With r2SCAN+SOC, we obtain for the (110) face of V3Au2 (space group I4/mmm) (8.6 Å film) a γ_surf of 1.85 J/m².
With HSE06, we obtain for the (010) surface of PtNi4CuAl4 (space group Amm2) (5.7 Å film) (remark: doubtful: it includes the strain energy of another functional's geometry) a γ_surf of 1.89 J/m².
Calculations on the (010) face of aluminium oxide (space group P2_1/c) (6.0 Å film) with r2SCAN yield a γ_surf of 1.17 J/m². When Al2O3 (phase not stated) is measured, the mean surface energy is 0.905 J/m² (face).
With r2SCAN+SOC, we obtain for the (010) face of ZrMo3C2N2 (space group C2/m) (4.4 Å film) (remark: doubtful: it includes the strain energy of another functional's geometry) a γ_surf of 2.70 J/m².